Simulation summary

According to r²SCAN+rVV10, LaPoCl (P4/nmm, no. 129) has an average electron effective mass of 0.46 m_0.